O₂ adsorbed on a bare MgO(100) slab, not dissociated, surface concentration 0.71E14 cm-2
functional: r2SCAN+rVV10
closest bonding distance of adsorbate O to surface Mg: 2.57 angstrom
largest change in oxygen-oxygen bond length on adsorption: 0.001 angstrom